First-principles data

* amorphous In-Zn oxide (In:Zn = 5:1), O atom (bonded to 4 In at 2.15 to 2.48 Å), defect-free, quenched sample 5: LAK on r2SCAN geometries (remark: such values missed their lab check; a learned potential made the glass; the sign means little, as η is near 1) ¹⁷O NMR quadrupolar coupling parameter C_Q 1.52 MHz
* amorphous phase of In-Ga-Zn-O with 2:1:1 cation stoichiometry, O atom (bonded to 2 In and 2 Zn; 3.74 Å from the defect) at an O vacancy holding one H (charge +1; as H on metal; the missing O was bonded to 3 In; nearest metals In at 1.9 Å, In at 2.1 Å, In at 2.3 Å, In at 3.1 Å and Ga at 3.3 Å): r2SCAN (remark: such values missed their lab check; a learned potential made the glass) ¹⁷O NMR quadrupolar coupling parameter C_Q 1.41 MHz, electric-field-gradient (EFG) asymmetry η 0.60
* amorphous In-Ga-Zn oxide (In:Ga:Zn = 1:4:1), O atom (bonded to 1 In, 1 Ga and 1 Zn; 3.74 Å from the defect) at an O vacancy with one H 2.6 Å away (charge -1; as H on metal; the missing O was bonded to 1 In and 2 Ga; the metals nearest to the vacant site are Ga at 1.4 Å, In at 1.9 Å, Ga at 2.1 Å, Zn at 3.1 Å and Ga at 3.4 Å): LAK on r2SCAN geometries (remark: such values missed their lab check; a learned potential made the glass; metals trap two of the electrons, and in HSE06 such forms are almost never as stable as charge +1) ¹⁷O NMR quadrupolar coupling parameter C_Q 5.28 MHz
* amorphous phase of In-Ga-Zn-O with 10:1:1 cation stoichiometry, O atom (bonded to 3 In; 2.67 Å from the defect) at an O vacancy with one H 2.1 Å away (charge -1; as H on metal; the missing O was bonded to 3 In and 1 Zn; the metals nearest to the vacant site are In at 1.6 Å, In at 1.8 Å, Zn at 2.4 Å, In at 2.8 Å and In at 3.5 Å): HSE06 on r2SCAN geometries (remark: such values missed their lab check; a learned potential made the glass; it may ionize in a larger cell; metals trap two of the electrons, and in HSE06 such forms are almost never as stable as charge +1) ¹⁷O NMR quadrupolar coupling parameter C_Q 5.05 MHz
* amorphous Ga-Zn oxide (Ga:Zn = 1:5), O atom (bonded to 1 Ga and 2 Zn at 1.88 to 1.95 Å), defect-free, quenched sample 5: LAK on r2SCAN geometries (remark: such values missed their lab check; a learned potential made the glass) ¹⁷O NMR quadrupolar coupling parameter C_Q 4.34 MHz
* amorphous InGaZnO4 (cooled at 3 K/ps), O atom (bonded to 1 In, 1 Ga and 2 Zn; 3.35 Å from the defect) at interstitial H (charge +1; as a hydroxyl; nearest metals Ga at 2.3 Å, Ga at 2.6 Å, In at 2.8 Å, Zn at 2.9 Å and In at 3.0 Å): r2SCAN (remark: such values missed their lab check; a learned potential made the glass; includes a lasting rearrangement of the glass) ¹⁷O NMR quadrupolar coupling parameter C_Q -2.16 MHz, electric-field-gradient (EFG) asymmetry η 0.58
* amorphous oxide of In and Ga in the atomic ratio 3:1, O atom (bonded to 4 In; 3.83 Å from the defect) at interstitial H (charge +1; as a hydroxyl; nearest metals In at 2.7 Å, In at 2.7 Å, In at 2.8 Å, Ga at 3.1 Å and In at 3.5 Å): r2SCAN (remark: such values missed their lab check; a learned potential made the glass) ¹⁷O NMR quadrupolar coupling parameter C_Q 3.24 MHz, electric-field-gradient (EFG) asymmetry η 0.77
* amorphous In-Ga-Zn oxide (In:Ga:Zn = 1:1:2), O atom (bonded to 3 In and 1 Zn; 3.99 Å from the defect) at an O vacancy holding two H (charge +2; as one H on metal and a hydroxyl; the missing O was bonded to 1 In, 1 Ga and 2 Zn; nearest metals Zn at 2.0 Å, Zn at 2.0 Å, In at 2.2 Å, Ga at 2.4 Å and Zn at 3.4 Å): LAK on r2SCAN geometries (remark: such values missed their lab check; a learned potential made the glass) ¹⁷O NMR quadrupolar coupling parameter C_Q -2.50 MHz
* amorphous oxide of In and Ga in the atomic ratio 1:2, O atom (bonded to 1 In and 2 Ga; 2.90 Å from the defect) at an O vacancy holding one H (charge -1; as H on metal; the missing O was bonded to 1 In and 2 Ga; nearest metals Ga at 1.8 Å, In at 2.1 Å, Ga at 2.4 Å, In at 3.0 Å and Ga at 3.6 Å): LAK on r2SCAN geometries (remark: such values missed their lab check; a learned potential made the glass; it may ionize in a larger cell; metals trap two of the electrons, and in HSE06 such forms are almost never as stable as charge +1) ¹⁷O NMR quadrupolar coupling parameter C_Q 5.11 MHz
* amorphous phase of In-Ga-Zn-O with 2:1:2 cation stoichiometry, O atom (bonded to 3 In; 3.87 Å from the defect) at interstitial H (charge -1; as H on metal; nearest metals In at 1.8 Å, Zn at 1.9 Å, Ga at 2.7 Å, Zn at 2.8 Å and In at 3.6 Å): r2SCAN (remark: such values missed their lab check; a learned potential made the glass; usually not the lowest form at this charge; includes a lasting rearrangement of the glass) ¹⁷O NMR quadrupolar coupling parameter C_Q 4.41 MHz, electric-field-gradient (EFG) asymmetry η 0.56
* amorphous In-Zn oxide (In:Zn = 1:1), O atom (bonded to 3 In and 1 Zn; 2.62 Å from the defect) at interstitial H (charge -1; as H on metal; nearest metals Zn at 1.6 Å, In at 1.9 Å, Zn at 2.2 Å, In at 3.2 Å and In at 3.2 Å): HSE06 on r2SCAN geometries (remark: such values missed their lab check; a learned potential made the glass; usually not the lowest form at this charge) ¹⁷O NMR quadrupolar coupling parameter C_Q 2.67 MHz
* amorphous phase of In-Ga-Zn-O with 2:1:3 cation stoichiometry, O atom (bonded to 1 Ga and 3 Zn; to 1 In, 1 Ga and 2 Zn without the defect; 1.94 Å from the defect) at an O vacancy with two H 3.6 and 3.9 Å away (charge +2; as one H on metal and a hydroxyl; the missing O was bonded to 1 In and 3 Zn; the metals nearest to the vacant site are Zn at 1.7 Å, Zn at 2.2 Å, Zn at 2.2 Å, In at 2.5 Å and Zn at 3.0 Å): r2SCAN (remark: such values missed their lab check; a learned potential made the glass) ¹⁷O NMR quadrupolar coupling parameter C_Q 2.18 MHz, electric-field-gradient (EFG) asymmetry η 0.41